{"compound": "ordered In0.5Ga0.5As", "system": "As recoil, CuAu-ordered zinc blende structure, bonded to 2 Ga and 2 In, 144-atom cell at 0 K, kicked along [1 -0.03 0.14], 47° from pointing at a bonded neighbour, on a line that passes 1.8 Å from the Ga atom 4.5 Å ahead, one trajectory after a recoil of 11.9 eV", "method": "r2SCAN molecular dynamics", "distance of the struck atom from its site (at 61.21 fs) [Å]": 2.48, "distance of the struck atom from its site (at 93.88 fs) [Å]": 3.23, "distance of the struck atom from its site (at 138.45 fs) [Å]": 3.61, "distance of the struck atom from its site (at 205.95 fs) [Å]": 4.09, "distance of the struck atom from its site (at 303.45 fs) [Å]": 4.26, "distance of the struck atom from its site (at 453.45 fs) [Å]": 3.43}
{"compound": "IGZO (InGaZnO4)", "system": "O recoil, layered, Ga/Zn-ordered structure, axes b < a < c, bonded to 2 Ga and 2 Zn, 182-atom cell at 0 K, kicked along [0.39 -1 -0.17], 62° from pointing at a bonded neighbour, on a line that passes 0.5 Å from the O atom 4.2 Å ahead, one trajectory after a recoil of 14.3 eV", "method": "r2SCAN molecular dynamics", "remark": "may be off, as a trajectory didn't conserve energy well", "distance of the struck atom from its site (at 27.69 fs) [Å]": 2.60, "distance of the struck atom from its site (at 42.12 fs) [Å]": 2.94, "distance of the struck atom from its site (at 62.43 fs) [Å]": 3.11, "distance of the struck atom from its site (at 95.45 fs) [Å]": 3.78, "distance of the struck atom from its site (at 140.16 fs) [Å]": 3.92, "distance of the struck atom from its site (at 207.65 fs) [Å]": 3.58}
{"compound": "BN", "system": "recoiling B atom, hexagonal BN structure, bonded to 3 N, 192-atom cell at 0 K, at r2SCAN+rVV10's lattice, kicked about 3° off [10-10], 59° from pointing at a bonded neighbour, on a line that passes 0.1 Å from the N atom 2.9 Å ahead, one trajectory after a recoil of 67.5 eV", "method": "r2SCAN molecular dynamics", "distance of the struck atom from its site (at 2.28 fs) [Å]": 0.77, "distance of the struck atom from its site (at 3.28 fs) [Å]": 1.10, "distance of the struck atom from its site (at 4.67 fs) [Å]": 1.54, "distance of the struck atom from its site (at 6.87 fs) [Å]": 2.12, "distance of the struck atom from its site (at 10.38 fs) [Å]": 2.20, "distance of the struck atom from its site (at 15.36 fs) [Å]": 2.10}